Q: What does HSE06 give for a neutral vacant molybdenum site (8-fold site) in Ta2WMo2 [Fmm2, no. 42] (calculated in a cell of 35 atoms)?
A: The N(E) within ~0.4 eV of EF is 0.569 states/eV per atom.

Task: estimate the HISS result for the (010) facet of Cd4HgS4Se [Imm2, no. 44] (8.3 Å thin film).
Answer: calculated smallest valence-to-conduction band gap at the same k-point 2.305 eV

Task: estimate the r2SCAN+D3(BJ)+SOC result for LuLi3Ag2 [C2/m, no. 12] (remark: doubtful: it includes the strain energy of another functional's geometry).
Answer: LuAg5–LuLi5 mixing energy (C2/m endmembers as reference) -93.57 meV per atom

Q: What does PBEsol give for the (110) facet of Zn3In [Cmcm, no. 63] (9.7 Å thin film)?
A: The specific surface energy is 0.7 J/m².

Q: What does HSE06 give for a (001) film of SrPd5Bi2 (about 12 Å thick (on the ordered crystal's own axes))?
A: The N(E) within ~0.2 eV of EF is 0.406 states/eV per atom.

Task: estimate the PBEsol result for the (110) facet of Ti2TaNbC4 [P4mm, no. 99] (4.4 Å thin film).
Answer: N(E) within ~0.2 eV of EF 0.387 states/eV per atom

Task: estimate the PBEsol result for the (100) facet of CoAu3Cu2Sn6 [C2/m, no. 12] (19.4 Å thin film).
Answer: specific surface energy 1.0 J/m²

Task: estimate the HSE06 result for the (11-20) facet of TaNi2P2 [P-3m1, no. 164] (14.6 Å thin film).
Answer: calculated energy band gap 0.0 eV